SiH$_3$N(CH$_3$)$_2$* → N(CH$_3$)$_2$* + SiH$_3$* on MnP-type RhSi(011) (axes b < a < c), Si termination, 12.6 Si per nm² precoverage, periodic surface cell of 1.58 square nanometres
functional: harmonic transition-state theory on optB88-vdW//rev-vdW-DF2
remark: the same calculation in rev-vdW-DF2 missed its lab check on clean surfaces' barriers; the surface itself rearranges; the search may have missed a lower arrangement of the layer; DFT didn't follow the whole path
lg(k$_{fwd}$/s⁻¹) at 200 °C: 8.8
lg(k$_{fwd}$/s⁻¹) at 300 °C: 9.4
lg(k$_{fwd}$/s⁻¹) at 400 °C: 9.9
log10(k$_{rev}$/s⁻¹) at 300 °C, per site at unit coverages: 3.7
log10 of the probability of reaction per surface impingement from the gas at 300 °C: -1.6

reaction Pt(CH2CHCH2)2* → Pt(CH2CHCH2)* + CH2CHCH2* on Si-terminated PtSi(011) (axes b < a < c) precovered with 5.7 Cl per nm², periodic surface cell of 1.58 square nanometres
functional: harmonic transition-state theory on RPBE//rev-vdW-DF2
remark: the saddle is mainly another motion than the bond's breaking; may be too fast, as any rise to the separated fragments isn't counted; the reactant is unbound in this method, so this means little
lg(k$_{fwd}$/s⁻¹) at 200 °C: 12.3
lg(k$_{fwd}$/s⁻¹) at 300 °C: 12.5
lg(k$_{fwd}$/s⁻¹) at 400 °C: 12.6

loss of one Cl atom from adsorbed SiClF$_2$ to the Si/Ti-terminated Ti$_5$Si$_3$(0001) surface, leaving SiF$_2$* and Cl*
functional: harmonic transition-state theory on rev-vdW-DF2
remark: this method missed its lab check on barriers; the program warned about an electronic state
lg(k$_{fwd}$/s⁻¹) at 200 °C: 4.3
lg(k$_{fwd}$/s⁻¹) at 300 °C: 5.8
lg(k$_{fwd}$/s⁻¹) at 400 °C: 6.8
log10(k$_{rev}$/s⁻¹) at 300 °C, per site at unit coverages: -5.1

surface reaction AlH$_3$* → AlH$_2$* + H* over θ-CuAl$_2$(101) (Al/Cu termination)
functional: harmonic transition-state theory on optB88-vdW//rev-vdW-DF2
remark: the same calculation in rev-vdW-DF2 missed its lab check on barriers
lg(k$_{fwd}$/s⁻¹) at 200 °C: 10.6
lg(k$_{fwd}$/s⁻¹) at 300 °C: 11.0
lg(k$_{fwd}$/s⁻¹) at 400 °C: 11.3
log10(k$_{rev}$/s⁻¹) at 300 °C, per site at unit coverages: 10.0
log10 of the probability of reaction per surface impingement from the gas at 300 °C: 0.0

the reaction AlClI2* → AlI2* + Cl* on Al-terminated D023-ZrAl3(110)
functional: harmonic transition-state theory on r2SCAN+rVV10//rev-vdW-DF2
remark: the same calculation in rev-vdW-DF2 missed its lab check on barriers
lg(k$_{fwd}$/s⁻¹) at 200 °C: 11.3
lg(k$_{fwd}$/s⁻¹) at 300 °C: 11.6
lg(k$_{fwd}$/s⁻¹) at 400 °C: 11.7
log10(k$_{rev}$/s⁻¹) at 300 °C, per site at unit coverages: 10.8
log10 of the probability of reaction per surface impingement from the gas at 300 °C: 0.0

surface reaction HCOOH* → CHOH* + O* on the (110) face of molybdenum with 1.1 preadsorbed C6H5CH3 per nm², periodic surface cell of 1.75 square nanometres
functional: harmonic transition-state theory on r2SCAN+rVV10//rev-vdW-DF2
remark: the same calculation in rev-vdW-DF2 missed its lab check on clean surfaces' barriers
lg(k$_{fwd}$/s⁻¹) at 200 °C: 8.1
lg(k$_{fwd}$/s⁻¹) at 300 °C: 9.0
lg(k$_{fwd}$/s⁻¹) at 400 °C: 9.6
log10(k$_{rev}$/s⁻¹) at 300 °C, per site at unit coverages: -2.8

dissociation of adsorbed CH$_3$CH$_2$CH$_2$CH$_2$ into CH$_3$CH$_2$CH$_2$CH* and H* on Al-terminated Ni$_2$Al$_3$(10$\bar{1}$1)
functional: harmonic transition-state theory on rev-vdW-DF2
remark: this method missed its lab check on barriers
lg(k$_{fwd}$/s⁻¹) at 200 °C: -0.5
lg(k$_{fwd}$/s⁻¹) at 300 °C: 1.8
lg(k$_{fwd}$/s⁻¹) at 400 °C: 3.5
log10(k$_{rev}$/s⁻¹) at 300 °C, per site at unit coverages: 0.8

reaction Rh(EtCp)(chd)* → Rh(chd)* + (EtCp)* on Rh(111) precovered with 7.6 CO per nm², 1.57 nm² cell, chd: 1,3-cyclohexadiene
functional: harmonic transition-state theory on rev-vdW-DF2
remark: this method missed its lab check on clean surfaces' barriers; a lower path may have been missed; DFT didn't follow the whole path; may be too fast, as any rise to the separated fragments isn't counted
lg(k$_{fwd}$/s⁻¹) at 200 °C: 7.4
lg(k$_{fwd}$/s⁻¹) at 300 °C: 8.1
lg(k$_{fwd}$/s⁻¹) at 400 °C: 8.7